Computed values

DFT (r2SCAN) gives B at the O position (B_O) in cubic Dy2O3 in Ia-3, cubic a distance from the B atom to its nearest neighbour, Dy (charge -2) of 2.29 Å, a displacement of the B atom from the lattice site (charge -2) of 0.34 Å, a distance from the B atom to its nearest neighbour, Dy (charge -3) of 2.28 Å and a displacement of the B atom from the lattice site (charge -3) of 0.43 Å.